Calculated properties

Bi2Ir2O7 (space group Fd-3m), r2SCAN structure / LAK / mean Fermi velocity 3.39 ×10⁵ m/s
surface-bound Al(N(CH3)2)2(Me-amd) on NiAl(110) terminated by both aluminum and nickel atoms, Me-amd: N,N'-dimethylacetamidinate / detailed balance with unit sticking on r2SCAN+rVV10//rev-vdW-DF2 (remark: the same calculation in rev-vdW-DF2 missed its lab check on binding energies) / log10 of the desorption rate constant in s⁻¹ (200 °C) -2.4 / log10 of the desorption rate constant in s⁻¹ (300 °C) 2.1 / log10 of the desorption rate constant in s⁻¹ (400 °C) 5.2
gas-phase dissociative electron attachment e⁻ + BCl2(acac) → BCl(acac)⁻ + Cl, acac: acetylacetonato / PBE0-D3(BJ)//ωB97X-D3(BJ) (remark: not checked against measurements) / thermochemical threshold energy at 0 K 3.11 eV
solid Ni(C4H11NO)(acac)2 (C4H11NO has SMILES CN(C)CCO), molecular crystal, space group P-1, 2 formula units per primitive cell / PBE0-D4//rev-vdW-DF2 (remark: the same calculation in rev-vdW-DF2 missed its lab check on differences between like compounds) / static sublimation energy (no vibrations) 141.0 kJ/mol / sublimation enthalpy at 298 K 136.0 kJ/mol / D4 dispersion part of the static sublimation energy 120.9 kJ/mol
SiH3SiH adsorbed on Si-terminated ZrSi2(021) (axes c < a < b) / rev-vdW-DF2 (remark: this method missed its lab check; a bond is so stretched that an adsorbate may be little more than its pieces) / formation energy (against SiH4(g) and H2(g)) -1.23 eV
bare W(110), reaction Mo(CO)6 → Mo(CO)5* + CO* at a full inhibitor layer of hexafluoroacetylacetone (enol) (bound by Hhfac → C5HO2F6* + ½ H2; 2.0 per nm²), 1.48 nm² cell / r2SCAN+rVV10 (remark: not checked against measurements; the inhibitors move aside, over an unknown barrier; the top may be a constrained point on the way into the layer) / transition-state energy (relative to the separated reactants) -0.29 eV / shift of the transition-state energy by the inhibitor (inhibited less uninhibited surface, each at its best site) 5.31 eV
α-cristobalite SiO2(101) with 4.9 Si-CH3 per nm², etch step (*O)3Si(CH3) + HCl(g) → (*O)3SiCl + CH4(g) (HCl replacing CH3), 1.63 nm² cell / HSE06-D3(BJ)//r2SCAN+rVV10 (remark: not checked against measurements) / adsorption energy before reaction (negative if bound) -0.34 eV / reaction energy (from the separated reactants to the separated products) -1.07 eV / reaction energy (from the separated reactants to the adsorbed products, before desorption) -1.16 eV / desorption energy of the gaseous product 0.09 eV
dissociative attachment (e + PtH → Pt + H⁻, gas phase) / CCSD(T)//ωB97X-D3(BJ) (remark: not checked against measurements; a ground state's spin is unsure) / thermochemical threshold energy at 0 K 2.76 eV
amorphous In-Zn mixed oxide with a molar In-to-Zn ratio of 1:3, O atom (bonded to 2 In and 2 Zn; to 3 In and 2 Zn without the defect; 3.99 Å from the defect) at interstitial H (charge +1; as a hydroxyl; nearest metals Zn at 2.4 Å, Zn at 2.4 Å, Zn at 2.4 Å, In at 2.5 Å and In at 2.7 Å) / r2SCAN (remark: such values missed their lab check; a learned potential made the glass; the sign means little, as η is near 1) / quadrupole coupling C_Q of ¹⁷O 1.23 MHz / field-gradient asymmetry η 0.91
single C adatom on uncoated AlN(10-10) / PBEsol (remark: not checked against measurements) / adsorption energy from the free atom (negative if bound) -4.874 eV
gaseous ZnBr, name: zinc monobromide / binary-encounter-Bethe (BEB) theory on Hartree-Fock orbitals with an ωB97M-V threshold (remark: not checked against measurements) / peak total electron-impact ionization cross section 7.36 Å² / electron energy at the peak of the ionization cross section 62 eV
dissociative electron ionisation of an isolated HNC molecule into NH⁺, atomic carbon and 2 outgoing electrons, parent molecule: hydrogen isocyanide / r2SCAN-D4//ωB97X-D3(BJ) (remark: a ground state's spin is unsure) / thermochemical threshold energy at 0 K 22.47 eV
gas-phase dissociation SiF4(NMe3)⁻ (in loosely held pieces) → SiF3(NMe3)⁻ (as loosely held pieces) + F / ωB97M-V//ωB97X-D3(BJ) (remark: not checked against measurements; the ion is at best metastable; a dipole-bound anion wouldn't show in this basis) / dissociation energy at 0 K 3.96 eV
B-tantalum pentoxide, point defect Sc_Ta / HSE06 (remark: a further charge may be stable) / highest stable charge 0.00 e / lowest stable charge -2 e
bare NiSi(010), in the setting Pnma, whose b is the shortest axis, surface Ni atom (bonded to H and 4 Si, and to Si of the adsorbate; 0.1 Å above the adsorbate-free surface's top heavy atom) beside reacted SiH4 (split into SiH3 (on Ni and Si) and H (on Si)), coverage 0.89 per nm² / RPBE ΔSCF on r2SCAN+rVV10 geometries (remark: its lab check passed, but had no case like this; the thin slab distorts; the surface is metastable, as it has a lower form; other products may be lower) / core-level Ni 2p3/2 binding-energy shift (relative to the substrate's own line) -0.49 eV
the aqueous cleavage of the Ta-O bond of TaO(OH)2-OTaO(OH)2 (a cluster model of Ta2O5) by HF2⁻, 3 further explicit waters, etchant at 1 mol/L, a path on which the metal first binds the new group / r2SCAN-D4/SMD//B3LYP-D4 (remark: this method missed its lab check; rough, as its top isn't a saddle; the metal has fewer neighbors than in many solids, so may react far more easily than its film; the metal may hold too few waters; ωB97M-V's barriers on metals are below measured ones; forms with a further bridge, which can be much lower, were left out) / Gibbs energy barrier at 25 °C (largest rise from the reactants or any minimum reached first) 78.2 kJ/mol / log10 of the Eyring rate per bond in s⁻¹ (25 °C, 1 mol/L of etchant) -0.9